Calculated properties

the gas-phase reaction TiCl(OMe)3 → Ti(OMe)3 + Cl / a collision-limit estimate on ωB97M(2)//PBE0-D3(BJ) (remark: not checked against measurements) / log10 of the upper limit to the high-pressure-limit rate constant (s⁻¹) at 200 °C: -27.5 / log10 of the upper limit to the high-pressure-limit rate constant (s⁻¹) at 300 °C: -19.4 / log10 of the upper limit to the high-pressure-limit rate constant (s⁻¹) at 400 °C: -13.7
Nb- and N-doped o-ZrO2 (Pca2₁), Nb on 3.12% of cation sites and N on 1.56% of anion sites, zero stress, single Zr31NbO63N SQS, single domain, axis 1 ∥ long axis, axis 3 ∥ P (fluorite reference) / r2SCAN meta-GGA (remark: not checked against measurements) / piezoelectric strain constant d33: -1.7 pm/V / piezoelectric strain constant d31: -4.6 pm/V / piezoelectric strain constant d32: -3.2 pm/V / piezoelectric strain constant d15: -4.3 pm/V / piezoelectric strain constant d24: 9.2 pm/V / clamped-film piezoelectric coefficient d33,f along c: -3.92 pm/V
aqueous cleavage of the Si-O bond of SiF3-OH by OH⁻, explicit solvation by 3 further H2O, 1 mol dm⁻³ etchant, by an associative mechanism / DLPNO-CCSD(T)/CBS//B3LYP-D4 plus ωB97M-V/SMD solvation (remark: this method missed its lab check) / Gibbs free energy of activation ΔG‡ at 25 °C for the greatest climb from the reactants or any previously reached minimum: 80.3 kJ/mol / base-10 logarithm of the per-bond Eyring rate in s⁻¹ at 25 °C and an etchant concentration of 1 mol L⁻¹: -1.3
C6H6 adsorbed on the Al-terminated Al3Ti(110) surface / rev-vdW-DF2 (remark: this method missed its lab check) / surface binding energy of the adsorbate, Eb (negative if bound): -0.51 eV / formation energy referenced to gas-phase CH4 and H2: 5.85 eV